{"compound": "monoclinic HfO2", "space_group": "P2_1/c, No. 14", "system": "Sc_Hf-V_O associate, O site, CN = 3 (Hf), d_avg = 2.08 Å, M = 0 μB (q = +1), 1 μB (q = 0), metastable at q = 0", "method": "DFT-HSE06", "remark": "the host also self-traps holes; such values missed their lab check", "photoluminescence linewidth at 0 K for recombination of a valence-band hole with the defect in charge state 0 [eV]": 0.53}
{"compound": "AlN", "system": "Os_Al, M_tot = 1 μ_B at q = 0, M_tot = 2 μ_B at q = -1", "method": "DFT-HSE06", "remark": "such values missed their lab check", "PL band width W(0 K) for electron capture by the 0 state [eV]": 0.51, "photoluminescence linewidth at 0 K for recombination of a valence-band hole with the defect in charge state -1 [eV]": 0.51}
{"compound": "α-quartz SiO2", "system": "Al_Si-Zr_Si associate, spin magnetic moments of 2 and 1 μB in charge states +1 and 0, respectively, metastable in charge state +1", "method": "DD-r2SCAN", "remark": "the same atoms are lower as another defect; such values missed their lab check", "PL band width W(0 K) for electron capture by the +1 state [eV]": 0.61}
{"compound": "diamond cubic Si", "space_group": "Fd-3m", "system": "Al on Si's site next to Al on Si's site, net spin 1 μB at charge -1 and 0 μB at charge -2", "method": "HISS", "remark": "the pair isn't bound at some charges; such values missed their lab check", "photoluminescence linewidth at 0 K for recombination of a valence-band hole with the defect in charge state -2 [eV]": 0.19}
{"compound": "GaP", "system": "V_Ga, M_tot = 2 μ_B at q = -1, M_tot = 1 μ_B at q = -2", "method": "DD-r2SCAN", "remark": "such values missed their lab check", "photoluminescence linewidth at 0 K for recombination of a valence-band hole with the defect in charge state -2 [eV]": 0.12}
{"compound": "beta-Ga2O3", "system": "Ca_Ga, Ga site, CN = 6 (O), d_avg = 2.00 Å, M = 2 μB (q = +1), 1 μB (q = 0), metastable at q = 0", "method": "DD-r2SCAN", "remark": "such values missed their lab check", "PL band width W(0 K) for electron capture by the +1 state [eV]": 0.57}
{"compound": "hexagonal La2O3", "system": "C_O, spin magnetic moments of 1 and 0 μB in charge states +5 and +4, respectively, metastable in charge state +4", "method": "DFT-HSE06", "remark": "one charge is never the lowest (negative U); an unsure charge correction; such values missed their lab check", "PL band width W(0 K) for electron capture by the +5 state [eV]": 0.52}
{"compound": "GaN", "system": "Al_Ga-V_Ga associate, M_tot = 3 μ_B at q = 0, M_tot = 2 μ_B at q = -1", "method": "HISS", "remark": "the spin is unsure; such values missed their lab check", "PL band width W(0 K) for electron capture by the 0 state [eV]": 0.43, "photoluminescence linewidth at 0 K for recombination of a valence-band hole with the defect in charge state -1 [eV]": 0.42}
{"compound": "C", "space_group": "Fd-3m", "system": "Au on C's site, net spin 2 μB at charge +1 and 3 μB at charge 0", "method": "HISS", "remark": "the spin is unsure; such values missed their lab check", "PL band width W(0 K) for electron capture by the +1 state [eV]": 0.18, "photoluminescence linewidth at 0 K for recombination of a valence-band hole with the defect in charge state 0 [eV]": 0.19}
{"compound": "zinc-blende GaAs", "space_group": "F-43m", "system": "Ga on As's site next to interstitial H, net spin 0 μB at charge +1 and 1 μB at charge 0", "method": "DFT-HSE06", "remark": "the spin is unsure; such values missed their lab check", "PL band width W(0 K) for electron capture by the +1 state [eV]": 0.22}
{"compound": "anatase TiO2", "space_group": "I41/amd", "system": "Co on Ti's site, net spin 3 μB at charge 0 and 4 μB at charge -1, in a metastable form at charge 0", "method": "HISS", "remark": "the same atoms are lower as another defect; such values missed their lab check", "PL band width W(0 K) for electron capture by the 0 state [eV]": 0.64}
{"compound": "cubic BAs", "space_group": "F-43m", "system": "Ni on B's site, net spin 2 μB at charge -1 and 1 μB at charge -2", "method": "DFT-r2SCAN", "remark": "such values missed their lab check", "photoluminescence linewidth at 0 K for recombination of a valence-band hole with the defect in charge state -2 [eV]": 0.13}
{"compound": "wurtzite BeO", "space_group": "P63mc", "system": "vacancy of O, net spin 0 μB at charge 0 and 1 μB at charge -1", "method": "HISS", "remark": "one charge is never the lowest (negative U); such values missed their lab check", "photoluminescence linewidth at 0 K for recombination of a valence-band hole with the defect in charge state -1 [eV]": 0.93}
{"compound": "monoclinic ZrO2", "space_group": "P21/c", "system": "Tc on Zr's site, net spin 1 μB at charge +2 and 2 μB at charge +1", "method": "DFT-HSE06", "remark": "such values missed their lab check", "PL band width W(0 K) for electron capture by the +2 state [eV]": 0.54}
{"compound": "4H-SiC", "space_group": "P63mc", "system": "Mg on Si's site next to interstitial H, on the quasi-cubic site of Si, net spin 2 μB at charge +1 and 1 μB at charge 0, in a metastable form at charge +1", "method": "DFT-r2SCAN", "remark": "one charge would lose its carrier to a band; such values missed their lab check", "PL band width W(0 K) for electron capture by the +1 state [eV]": 0.29}
{"compound": "cubic BN", "system": "vanadium-on-B substitution, M_tot = 2 μ_B at q = 0, M_tot = 3 μ_B at q = -1", "method": "HISS", "remark": "such values missed their lab check", "photoluminescence linewidth at 0 K for recombination of a valence-band hole with the defect in charge state -1 [eV]": 0.56}
{"compound": "ordered Hf0.5Zr0.5O2", "space_group": "Pc, No. 7", "system": "V_O-V_Zr associate, O site, CN = 1 Hf + 2 Zr, ⟨d⟩ = 2.11 Å, M = 1 μB (q = +1) and 0 μB (q = 0), metastable geometry for q = +1", "method": "DD-r2SCAN", "remark": "such values missed their lab check", "PL band width W(0 K) for electron capture by the +1 state [eV]": 0.58}
{"compound": "alpha-Al2O3", "space_group": "R-3c, No. 167", "system": "Pt_Al, M_tot = 1 μ_B at q = 0, M_tot = 2 μ_B at q = -1", "method": "HISS", "remark": "such values missed their lab check", "PL band width W(0 K) for electron capture by the 0 state [eV]": 0.81, "photoluminescence linewidth at 0 K for recombination of a valence-band hole with the defect in charge state -1 [eV]": 0.70}
{"compound": "rhombohedral LaAlO3", "system": "V_O, M_tot = 1 μ_B at q = +1, M_tot = 0 μ_B at q = 0", "method": "DD-r2SCAN", "remark": "such values missed their lab check", "PL band width W(0 K) for electron capture by the +1 state [eV]": 0.53, "photoluminescence linewidth at 0 K for recombination of a valence-band hole with the defect in charge state 0 [eV]": 0.56}
{"compound": "InP", "system": "Bi_In, M_tot = 0 μ_B at q = +2, M_tot = 1 μ_B at q = +1", "method": "DFT-r2SCAN", "remark": "such values missed their lab check", "PL band width W(0 K) for electron capture by the +2 state [eV]": 0.17}
{"compound": "zinc-blende ZnS", "space_group": "F-43m", "system": "P on S's site, net spin 1 μB at charge 0 and 0 μB at charge -1", "method": "DFT-HSE06", "remark": "such values missed their lab check", "PL band width W(0 K) for electron capture by the 0 state [eV]": 0.29, "photoluminescence linewidth at 0 K for recombination of a valence-band hole with the defect in charge state -1 [eV]": 0.21}